First-principles data

According to transition-state theory on r2SCAN+rVV10, trimethylindium adsorbed on a full inhibitor layer of aniline (bound by aniline + OH* → C6H6N* + H2O; 4.2 per nm²), less one molecule per cell, on a-HfO₂ slab with 6.7 surface OH per nm² (cell footprint 1.19 nm²) (remark: not checked against measurements; one patch of a glass that a learned potential made; with estimated vibrations) has a k_B T² d ln k_des/dT for molecular desorption at 250 °C of 0.70 eV, a log10 of the attempt frequency for molecular desorption in s⁻¹ at 250 °C of 16.3, a log10 of the molecular desorption rate constant in s⁻¹ at 150 °C of 8.0, a log10 of the molecular desorption rate constant in s⁻¹ at 250 °C of 9.6 and a log10 of the molecular desorption rate constant in s⁻¹ at 350 °C of 10.7.